formula; space group; system; functional; isotropic ¹³C hyperfine coupling constant [MHz]; ¹³C anisotropic hyperfine parameter b (A∥ = a + 2b) [MHz]; Voronoi atomic spin population ρ [electrons]; s-projected spin magnetization within the atom's PAW sphere [electrons]; p contribution to the site's PAW-sphere spin magnetisation [electrons]
4H-SiC; P63mc; As on Si's site next to interstitial C, 4H polytype, charge 0, spin 1/2, on the hexagonal site of Si, about Cs symmetry, nucleus: C with 1 C at 1.40 Å, 1 As at 1.77 Å and 3 Si at 1.98 to 2.22 Å, part of the defect and with the most spin; DFT-HSE06; 42.2; 45.4; 0.485; 0.014; 0.247
C; Fd-3m; Al on C's site, charge 0, spin 1/2, about C3v symmetry, nucleus: C with 4 C at 1.50 to 1.56 Å, 1.5 Å from the atom with the most spin, mean of 3 alike; DFT-HSE06; -11.4; 3.36; 0.014; -0.001; 0.007